Computed values

We ran GGA-PBE on trigonal Ag2CuAl (11-20) in P3m1 (4.2 Å thick layer) and found that its theoretical band gap is 0.00 eV.